Computed values

1. K2CN2 (potassium carbodiimide) [C2/m]: HSE computed smallest valence-to-conduction band gap at the same k-point 4.459 eV
2. wurtzite GaP [P63mc], +1.5% shear strain between [1-100] and [0001]: EV93 harmonic average of the effective mass of holes over crystal directions 0.310 m_e; vs experiment: unstrained GaP (cubic, F-43m): hole mass = 0.6 m_e
3. PtNO2F6 [Cmmm], uniaxially strained by +1.6% along [010]: r²SCAN-L magnetic moment per atom 0.1 μ_B/atom
4. TiCdCl6 [R-3]: r²SCAN V/N 24 Å³ per atom